## the reaction Rh(CH2CHCH2)* → Rh* + CH2CHCH2* on Rh(211)
RPBE//rev-vdW-DF2 results
remark: this method puts whole depositions too far uphill
reaction energy with each species adsorbed separately: -0.23 eV